{"formula": "monoclinic Lu1 O6 Ta1 Ti1(111)", "sg": "P2₁/c, monoclinic", "xc": "r²SCAN", "surface energy per unit area [J/m2]": 1.30}
{"formula": "triclinic Hf1 O8 Zr3(111)", "sg": "P1, triclinic", "xc": "r²SCAN", "surface energy per unit area [J/m2]": 1.37}